Computed values

the (011) Co3 Mg2 O8 surface (P-1) (O termination above O and MgCo) was studied in r2SCAN+U, where its local magnetic moment of the topmost Co atoms equals 0.55 μ_B.
The (-131) surface of Nd2Mn3Sb4S12 (P-1) (ending in S over NdSb) was studied in r2SCAN (remark: 4f moments left out), where its local magnetic moment of the topmost Mn atoms equals 4.13 μ_B.